Relaxed structures from a DFT study of Ti on In's site at the In core of the 90° Shockley partial in InP (F-43m)

They can include metastable forms and reference structures, such as a clean host or a free molecule. Learned potentials proposed many of the starting structures, and made any amorphous part.

The defect in the dipole's cell (In287P288Ti, charge -1, net moment 2 μB), relaxed in r2SCAN:
576
Lattice="20.4103 -20.5032 0.021 22.9027 20.5032 -0.0398 0 0 16.707" pbc="T T T"
P 16.277 -14.086 0.013
In 18.698 -13.236 0.01
P 11.415 -10.657 0.027
P 18.673 -10.674 0.006
In 13.833 -9.77 0.015
P 21.135 -7.262 0.001
P 28.301 -7.273 -0.003
P 13.875 -7.19 0.006
In 8.951 -6.36 0.022
In 16.326 -6.384 0.004
In 30.7 -6.434 0.015
P 30.774 -3.873 0
P 37.688 -3.924 -0.005
P 8.858 -3.806 0.021
P 16.476 -3.831 -0.002
In 3.97 -2.978 0.013
In 18.924 -2.983 -0.002
In 1.117 0.429 0.011
In 8.188 0.404 0.033
P 36.876 2.938 -0.003
P 22.075 2.99 -0.014
In 17.376 3.899 -0.009
In 24.493 3.865 -0.016
In 39.287 3.854 -0.023
P 17.442 6.442 -0.001
P 24.601 6.421 -0.009
P 31.884 6.364 0.036
In 19.833 7.283 -0.008
In 27.023 7.267 -0.002
In 34.307 7.259 -0.003
P 12.648 9.789 -0.02
P 19.841 9.834 -0.001
P 27.054 9.829 -0.006
In 15.042 10.628 0.024
In 22.237 10.694 -0.011
In 29.474 10.689 0.008
P 22.183 13.251 -0.015
P 29.44 13.252 -0.012
In 17.388 14.033 -0.008
In 24.587 14.106 -0.019
P 24.46 16.662 -0.033
In 19.634 17.498 -0.029
P 3.541 -0.441 0.072
In 31.874 3.78 0.102
P 15.004 13.174 0.076
In 14.562 0.587 0.195
In 33.173 -3.07 0.26
P 33.924 -0.616 0.873
In 12.067 0.583 1.46
P 36 -0.614 1.77
P 12.71 -3.629 2.038
P 30.039 -0.494 1.996
In 25.385 0.444 1.99
P 11.426 3.022 2.016
In 6.759 3.892 2.034
In 13.783 3.941 2.039
In 9.069 7.272 2.029
P 17.621 -17.505 2.096
In 20.031 -16.648 2.099
P 19.911 -14.092 2.096
P 27.084 -14.064 2.067
In 15.026 -13.259 2.102
In 22.317 -13.241 2.092
P 15.033 -10.677 2.098
P 22.284 -10.684 2.088
P 29.45 -10.688 2.074
In 31.859 -9.899 2.083
In 10.216 -9.75 2.12
In 17.461 -9.82 2.097
In 24.684 -9.822 2.086
P 31.845 -7.363 2.086
P 17.515 -7.253 2.1
P 24.719 -7.267 2.084
P 10.229 -7.163 2.111
In 19.942 -6.403 2.092
In 27.12 -6.424 2.081
In 12.655 -6.236 2.068
P 27.225 -3.866 2.071
P 5.23 -3.815 2.114
P 20.097 -3.843 2.095
In 36.516 -3.122 2.1
In 22.522 -2.968 2.077
In 29.621 -3.034 2.084
In 15.263 -2.926 2.067
P 15.917 -0.442 2.116
P 22.942 -0.427 2.058
In 4.788 0.43 2.136
In 18.288 0.428 2.108
In 40.849 0.447 2.051
P 4.394 2.977 2.075
P 18.511 2.984 2.078
P 25.711 2.992 2.06
In 35.544 3.719 2.085
In 28.169 3.823 2.068
In 20.904 3.856 2.079
P 35.507 6.322 2.071
P 21.007 6.413 2.082
P 28.246 6.394 2.079
P 13.84 6.474 2.075
In 30.68 7.245 2.128
In 16.245 7.263 2.087
In 23.408 7.281 2.082
P 16.244 9.807 2.108
P 23.437 9.841 2.081
P 30.707 9.829 2.096
In 18.634 10.665 2.089
In 25.848 10.7 2.081
P 18.583 13.216 2.09
P 25.812 13.261 2.074
In 20.968 14.088 2.075
In 28.228 14.128 2.081
P 20.837 16.643 2.059
In 23.224 17.512 2.052
P 22.846 20.059 2.052
In 34.226 -6.532 2.21
In 7.658 -2.921 2.156
P 33.035 2.88 2.237
P 7.241 -0.381 2.25
P 34.166 -3.998 2.379
In 32.36 0.398 2.632
P 12.387 -0.542 3.822
In 28.832 0.425 4.036
In 37.107 0.423 3.993
Ti 11.603 -2.826 4.108
P 26.443 -0.44 4.129
P 39.589 -0.437 4.079
P 14.929 2.988 4.113
P 7.882 3.102 4.145
In 39.284 3.842 4.139
In 10.276 3.924 4.118
P 10.261 6.467 4.119
P 24.438 16.65 4.145
In 19.641 17.528 4.139
P 21.227 -17.518 4.186
In 23.627 -16.661 4.186
P 16.275 -14.098 4.184
P 23.506 -14.106 4.18
In 25.901 -13.252 4.171
In 18.695 -13.244 4.182
P 11.42 -10.672 4.197
P 18.675 -10.683 4.18
P 25.854 -10.7 4.173
In 28.252 -9.875 4.166
In 13.831 -9.757 4.176
In 21.089 -9.83 4.177
P 21.138 -7.271 4.174
P 28.25 -7.334 4.17
P 13.859 -7.172 4.158
In 30.662 -6.588 4.179
In 16.309 -6.361 4.185
In 23.544 -6.403 4.17
In 9.024 -6.22 4.199
P 30.642 -4.067 4.156
P 37.704 -3.9 4.201
P 16.432 -3.798 4.188
P 23.684 -3.847 4.164
P 9.116 -3.612 4.207
In 3.939 -2.991 4.189
In 18.898 -2.966 4.177
In 26.091 -2.986 4.158
P 3.541 -0.447 4.178
P 19.363 -0.435 4.236
In 1.136 0.433 4.158
In 14.736 0.426 4.184
In 21.792 0.437 4.176
P 29.36 2.948 4.179
P 22.089 2.988 4.162
P 36.851 2.972 4.157
In 17.321 3.836 4.159
In 24.509 3.856 4.152
P 17.41 6.393 4.175
P 24.618 6.42 4.162
P 31.879 6.355 4.238
In 34.309 7.241 4.165
In 12.654 7.287 4.164
In 19.805 7.253 4.169
In 27.038 7.282 4.164
P 12.641 9.825 4.169
P 19.827 9.808 4.173
P 27.081 9.852 4.164
In 15.05 10.616 4.204
In 22.223 10.679 4.169
In 29.503 10.736 4.176
P 22.173 13.236 4.163
P 29.508 13.318 4.163
In 17.39 14.05 4.184
In 24.575 14.095 4.159
In 31.858 3.771 4.321
P 15.024 13.153 4.253
In 8.364 0.585 4.371
In 32.933 -3.114 4.458
P 32.25 -0.634 5.102
In 10.859 0.506 5.618
P 30.171 -0.633 5.949
P 36.131 -0.492 6.142
P 12.699 -3.67 6.178
In 29.583 -3.125 6.231
In 7.617 -2.932 6.25
In 40.832 0.434 6.164
In 25.357 0.458 6.245
P 11.45 2.975 6.157
In 20.893 3.841 6.246
In 13.822 3.853 6.221
In 28.136 3.855 6.242
P 13.834 6.409 6.234
In 9.069 7.27 6.218
In 23.405 7.267 6.249
P 25.8 13.243 6.245
In 20.969 14.096 6.25
In 28.215 14.106 6.244
P 20.836 16.653 6.231
In 23.224 17.524 6.233
P 22.863 20.074 6.207
P 17.601 -17.514 6.27
In 20.017 -16.66 6.273
P 19.901 -14.101 6.274
P 27.083 -14.068 6.273
In 22.309 -13.251 6.27
In 15.067 -13.218 6.273
P 22.276 -10.692 6.268
P 29.451 -10.687 6.257
P 15.049 -10.649 6.259
In 31.854 -9.877 6.283
In 10.218 -9.757 6.283
In 17.476 -9.811 6.266
In 24.675 -9.831 6.258
P 17.527 -7.252 6.259
P 24.705 -7.277 6.261
P 31.844 -7.339 6.291
P 10.231 -7.171 6.279
In 27.109 -6.452 6.261
In 19.951 -6.404 6.262
In 12.665 -6.265 6.257
P 27.189 -3.9 6.258
P 5.202 -3.845 6.267
P 20.103 -3.849 6.254
In 22.526 -2.977 6.256
In 36.502 -3.036 6.271
In 15.225 -2.906 6.282
P 7.002 -0.437 6.305
P 22.95 -0.439 6.26
In 4.632 0.424 6.297
In 18.118 0.432 6.304
P 4.382 2.982 6.26
P 18.486 2.977 6.252
P 25.693 3.004 6.251
In 35.634 3.843 6.281
In 6.755 3.885 6.258
P 21.001 6.402 6.255
P 28.235 6.417 6.26
P 35.554 6.408 6.257
In 16.229 7.243 6.266
In 30.668 7.269 6.303
P 16.24 9.791 6.29
P 23.433 9.827 6.254
P 30.702 9.845 6.27
In 18.632 10.65 6.262
In 25.845 10.683 6.252
P 18.59 13.201 6.262
In 34.236 -6.523 6.356
P 15.653 -0.371 6.41
P 33.216 2.939 6.417
P 34.186 -3.984 6.463
In 33.827 0.451 6.81
P 10.577 -0.444 8.025
In 11.277 -2.913 8.239
In 29.121 0.431 8.18
In 37.352 0.399 8.188
In 25.894 -13.204 8.345
P 25.872 -10.655 8.348
In 28.277 -9.825 8.342
P 13.883 -7.213 8.323
In 16.325 -6.388 8.348
P 37.689 -3.925 8.349
P 16.466 -3.834 8.332
P 23.691 -3.84 8.347
In 18.917 -2.985 8.343
In 26.099 -2.962 8.339
P 19.359 -0.452 8.341
P 26.631 -0.435 8.262
P 39.747 -0.449 8.292
In 21.764 0.441 8.327
P 7.935 2.976 8.319
P 22.073 2.989 8.34
P 29.393 2.975 8.307
P 15.005 3.107 8.332
In 10.304 3.862 8.254
In 17.38 3.902 8.346
In 24.492 3.864 8.338
In 39.287 3.854 8.331
P 10.26 6.416 8.29
P 24.601 6.42 8.345
In 12.655 7.245 8.321
In 19.834 7.284 8.345
In 34.306 7.256 8.349
P 12.647 9.786 8.333
P 27.053 9.828 8.347
In 22.237 10.695 8.342
P 29.439 13.249 8.341
P 22.183 13.251 8.339
In 17.387 14.032 8.346
In 24.587 14.106 8.335
P 24.458 16.662 8.32
In 19.634 17.498 8.325
P 21.218 -17.519 8.364
In 23.615 -16.658 8.365
P 16.277 -14.087 8.366
P 23.51 -14.098 8.358
In 18.697 -13.237 8.364
P 11.415 -10.661 8.378
P 18.672 -10.674 8.36
In 13.837 -9.787 8.352
In 21.087 -9.823 8.357
P 21.135 -7.263 8.356
P 28.301 -7.272 8.351
In 8.95 -6.364 8.37
In 23.545 -6.4 8.352
In 30.701 -6.434 8.369
P 30.775 -3.872 8.354
P 8.852 -3.811 8.364
In 3.968 -2.977 8.365
P 3.546 -0.439 8.422
In 1.121 0.429 8.364
In 8.189 0.401 8.381
P 36.876 2.938 8.35
P 17.443 6.444 8.353
P 31.883 6.362 8.389
In 27.023 7.266 8.351
P 19.841 9.835 8.353
In 15.041 10.626 8.378
In 29.473 10.687 8.361
P 15.004 13.173 8.43
In 14.547 0.596 8.547
In 31.874 3.779 8.455
In 33.175 -3.071 8.614
P 33.925 -0.616 9.227
In 12.059 0.591 9.81
P 36.001 -0.615 10.121
P 12.747 -3.717 10.278
P 30.039 -0.495 10.35
In 25.382 0.443 10.344
P 27.085 -14.064 10.417
In 22.317 -13.241 10.446
P 15.03 -10.676 10.448
P 22.284 -10.683 10.443
P 29.452 -10.691 10.423
In 31.859 -9.9 10.436
In 17.459 -9.819 10.449
In 24.684 -9.823 10.44
P 31.845 -7.363 10.439
P 24.719 -7.268 10.438
In 19.938 -6.403 10.444
In 27.12 -6.424 10.435
In 12.668 -6.294 10.388
P 27.224 -3.867 10.425
P 20.089 -3.842 10.445
In 22.516 -2.968 10.429
In 29.621 -3.034 10.438
In 15.272 -2.927 10.408
P 22.939 -0.428 10.41
In 40.85 0.449 10.405
P 4.395 2.977 10.426
P 11.428 3.033 10.361
P 18.509 2.982 10.433
P 25.71 2.991 10.413
In 35.543 3.718 10.439
In 28.168 3.822 10.422
In 6.759 3.893 10.383
In 13.787 3.941 10.396
In 20.902 3.855 10.434
P 35.506 6.321 10.425
P 21.006 6.412 10.435
P 28.244 6.392 10.433
P 13.842 6.474 10.43
In 9.071 7.268 10.372
In 16.246 7.264 10.442
In 23.407 7.281 10.435
P 23.437 9.84 10.434
P 30.704 9.825 10.449
In 18.635 10.666 10.443
In 25.848 10.7 10.435
P 18.583 13.217 10.443
P 25.811 13.261 10.427
In 20.969 14.089 10.429
In 28.228 14.129 10.433
P 20.838 16.643 10.413
In 23.224 17.513 10.406
P 22.847 20.06 10.404
P 17.621 -17.503 10.451
In 20.031 -16.647 10.454
P 19.91 -14.092 10.45
In 15.025 -13.259 10.455
In 10.213 -9.759 10.472
P 17.51 -7.251 10.451
P 10.228 -7.173 10.459
P 5.226 -3.814 10.464
In 36.516 -3.124 10.454
In 7.65 -2.914 10.492
P 15.906 -0.442 10.467
In 4.792 0.431 10.488
In 18.278 0.426 10.458
In 30.678 7.242 10.481
P 16.245 9.808 10.462
In 34.226 -6.533 10.563
P 7.246 -0.375 10.604
P 33.035 2.879 10.591
P 34.166 -3.999 10.733
In 32.36 0.398 10.987
P 12.32 -0.42 12.203
In 37.103 0.424 12.348
In 11.64 -2.883 12.443
P 39.586 -0.436 12.431
In 28.831 0.424 12.389
P 21.228 -17.518 12.539
In 23.628 -16.661 12.539
P 16.272 -14.093 12.541
P 23.508 -14.106 12.533
In 25.903 -13.253 12.524
In 18.693 -13.242 12.536
P 18.672 -10.68 12.534
P 25.855 -10.702 12.525
In 28.254 -9.879 12.517
In 13.83 -9.761 12.531
In 21.087 -9.829 12.531
P 21.134 -7.27 12.528
P 28.25 -7.337 12.522
P 13.855 -7.176 12.512
In 30.662 -6.589 12.532
In 16.306 -6.362 12.538
In 23.541 -6.403 12.523
P 30.642 -4.067 12.51
P 16.425 -3.799 12.54
P 23.68 -3.847 12.516
In 3.94 -2.988 12.542
In 18.893 -2.965 12.529
In 26.088 -2.987 12.511
P 3.542 -0.445 12.53
P 26.442 -0.441 12.482
In 1.136 0.433 12.511
In 14.715 0.401 12.542
In 21.788 0.437 12.528
P 29.359 2.946 12.533
P 14.925 2.973 12.469
P 22.088 2.988 12.516
P 36.851 2.973 12.51
P 7.878 3.103 12.495
In 17.313 3.831 12.512
In 39.283 3.845 12.493
In 10.268 3.936 12.46
In 24.508 3.856 12.506
P 17.41 6.39 12.529
P 24.617 6.42 12.516
P 10.259 6.478 12.468
In 34.308 7.239 12.519
In 12.655 7.288 12.518
In 19.804 7.252 12.522
In 27.038 7.281 12.517
P 12.642 9.826 12.522
P 19.827 9.807 12.526
P 27.08 9.851 12.518
In 22.223 10.679 12.522
In 29.502 10.735 12.529
P 22.173 13.236 12.517
P 29.508 13.317 12.515
In 17.391 14.051 12.538
In 24.575 14.095 12.513
P 24.439 16.65 12.499
In 19.641 17.529 12.492
P 11.418 -10.675 12.551
In 9.029 -6.234 12.55
P 37.704 -3.899 12.555
P 9.065 -3.628 12.554
P 19.358 -0.434 12.586
P 31.878 6.354 12.591
In 15.051 10.617 12.558
P 15.025 13.154 12.607
In 8.363 0.585 12.736
In 31.857 3.77 12.674
In 32.932 -3.114 12.812
P 32.249 -0.634 13.457
In 10.85 0.586 14.004
P 30.17 -0.634 14.303
P 36.128 -0.491 14.497
In 40.829 0.435 14.517
P 11.433 3.036 14.525
P 17.601 -17.513 14.623
In 20.018 -16.66 14.626
P 19.901 -14.1 14.626
P 27.083 -14.068 14.627
In 22.311 -13.251 14.623
In 15.065 -13.21 14.631
P 22.276 -10.692 14.62
P 29.451 -10.687 14.611
P 15.044 -10.638 14.624
In 31.854 -9.877 14.636
In 10.216 -9.761 14.638
In 17.474 -9.808 14.622
In 24.676 -9.832 14.611
P 24.705 -7.278 14.613
P 31.844 -7.338 14.645
P 10.229 -7.174 14.637
P 17.521 -7.248 14.616
In 27.109 -6.455 14.613
In 19.947 -6.402 14.616
In 12.667 -6.29 14.626
P 27.187 -3.902 14.61
P 5.204 -3.844 14.621
P 20.099 -3.846 14.608
P 12.737 -3.708 14.631
In 29.582 -3.126 14.584
In 22.524 -2.977 14.609
In 36.501 -3.035 14.625
In 7.616 -2.921 14.624
P 22.949 -0.439 14.613
In 25.356 0.458 14.598
P 4.382 2.982 14.614
P 18.485 2.978 14.605
P 25.693 3.003 14.604
In 20.891 3.841 14.6
In 35.634 3.844 14.635
In 6.757 3.885 14.611
In 13.822 3.857 14.57
In 28.136 3.855 14.595
P 13.837 6.413 14.588
P 21.001 6.402 14.608
P 28.235 6.417 14.613
P 35.554 6.409 14.612
In 16.231 7.246 14.618
In 9.069 7.27 14.572
In 23.405 7.267 14.603
P 16.242 9.794 14.644
P 23.434 9.828 14.607
P 30.701 9.844 14.624
In 18.634 10.652 14.615
In 25.845 10.684 14.606
P 18.591 13.202 14.616
P 25.802 13.244 14.598
In 20.97 14.096 14.603
In 28.217 14.107 14.597
P 20.837 16.654 14.585
In 23.225 17.524 14.587
P 22.862 20.075 14.559
In 34.236 -6.523 14.71
In 15.243 -2.913 14.653
P 6.994 -0.433 14.668
In 4.626 0.424 14.654
In 18.12 0.432 14.659
In 30.667 7.268 14.657
P 34.186 -3.983 14.816
P 15.66 -0.377 14.764
P 33.216 2.94 14.77
In 33.823 0.451 15.166
P 10.578 -0.434 16.382
In 29.121 0.431 16.533
In 37.351 0.398 16.544
In 11.283 -2.899 16.642
P 26.632 -0.435 16.614
P 39.746 -0.449 16.645
In 10.295 3.882 16.629
P 21.219 -17.519 16.717
In 23.616 -16.658 16.719
P 23.511 -14.099 16.712
In 25.895 -13.205 16.7
P 25.872 -10.656 16.702
In 21.088 -9.823 16.709
In 28.278 -9.826 16.697
In 23.545 -6.4 16.704
P 23.691 -3.84 16.699
In 26.099 -2.962 16.692
P 19.363 -0.45 16.696
In 21.768 0.441 16.681
P 7.933 2.979 16.677
P 29.394 2.976 16.661
P 14.999 3.103 16.684
P 10.257 6.431 16.654
In 12.656 7.249 16.674
